Simulation summary

Compound  Space group  Functional  Result
tetragonal PtRhSnO6  P42nm  r2SCAN shifted to the HSE06 gap  refractive index at 589 nm (across c) 2.04; refractive index at 589 nm (along c) 1.34
triclinic C14H30CuN8O2S2  P-1  r2SCAN+rVV10 shifted to the HSE06 gap  refractive index at 589 nm (at 4° from b) 1.63; refractive index at 589 nm (at 11° from a) 1.64; refractive index at 589 nm (nearly perpendicular to the ab plane) 1.83
orthorhombic SrCa2NpN4  Imma  r2SCAN shifted to the HSE06 gap  refractive index at 589 nm (along a) 2.60; refractive index at 589 nm (along b) 2.80; refractive index at 589 nm (along c) 2.74
rhombohedral Tl6PbCl8  R-3  r2SCAN shifted to the HSE06 gap+SOC  refractive index at 589 nm (across c) 2.23; refractive index at 589 nm (along c) 2.25